DFT results

the reaction Cu(hfac)2* → Cu(hfac)* + hfac* on Al-terminated θ-CuAl2(001) precovered with 2.7 CH3 per nm² (1.83 nm² cell, hfac: hexafluoroacetylacetonate) was studied in harmonic transition-state theory on RPBE//rev-vdW-DF2 (remark: the saddle has no imaginary mode on a rigid slab; the surface itself rearranges; may be too fast, as any rise to the separated fragments isn't counted), where its decadic logarithm of the reactive sticking coefficient at 300 °C in the absence of blocking by the layer equals 0.0.